First-principles data

* hexagonal Y₈Ir in P6̄2m: r2SCAN formation enthalpy -0.20 eV/atom
* MnCu3Au4 in Pmma: r2SCAN formation enthalpy -0.12 eV/atom
* CaRuIn4 in Pmma: r2SCAN formation enthalpy -0.34 eV/atom
* tetragonal La₂CrPdAs₂O₂ in P4̄m2: r2SCAN formation enthalpy -2.08 eV/atom
* tetragonal TmFe₄Ge₂ in P4₂/mnm: r2SCAN formation enthalpy -0.27 eV/atom
* rhombohedral La₂Pd₆AlB in R3̄m: r2SCAN formation enthalpy -0.77 eV/atom
* orthorhombic ScCoGa₄ in Cmcm: r2SCAN formation enthalpy -0.40 eV/atom
* HgTiO3 in R-3c: r2SCAN formation enthalpy -2.08 eV/atom
* hexagonal LaAuGa in P6̄m2: r2SCAN formation enthalpy -0.88 eV/atom
* CsSrAsSe4 in P21/m: r2SCAN+rVV10 formation enthalpy -1.13 eV/atom
* orthorhombic YNiGa₂ in Cmmm: r2SCAN formation enthalpy -0.71 eV/atom
* Zr3Ni in Pnma: r2SCAN formation enthalpy -0.20 eV/atom
* monoclinic Li₂Ba₂CeO₅ in C2/m: r2SCAN formation enthalpy -2.87 eV/atom
* monoclinic La₃IrZn₃ in C2/m: r2SCAN formation enthalpy -0.46 eV/atom
* monoclinic Na(H₂S)(SeH) in C2/m: r2SCAN+rVV10 formation enthalpy -0.39 eV/atom
* BaSiP2 in C2/c: r2SCAN+rVV10 formation enthalpy -0.90 eV/atom